According to r²SCAN+rVV10, a Ti atom (in C9H21O6Ti; bonded to 3 O, and to 2 O of the surface) of the adsorbed product of the step O-Ti(OiPr)3* + O3 → O-Ti(OiPr)2(OCMe2-OOOH)* (earlier: Ti(OiPr)4 binds at O-H and loses OiPr as iPrOH) on hydroxylated anatase TiO₂ (001) facet with 4.7 singly coordinated OH groups per nm² (coverage 0.78 per nm²) (remark: the real surface's full reconstruction is left out; the product may have lower forms) has a Ti-O bond length (min) of 1.79 angstrom, a length of the longest titanium–oxygen bond of 1.89 angstrom, a length of the shortest bond from titanium to surface oxygen of 1.87 angstrom, a max. Ti-O bond length (adsorbate-substrate) of 2.20 angstrom and a z coordinate relative to the highest non-hydrogen atom of the slab without adsorbate of 1.3 angstrom.